- rhombohedral mercury lead fluoride HgPbF$_6$ (R$\bar{3}$, #148): GW (G₀W₀@HSE06) calculated E$_g$^dir 4.475 eV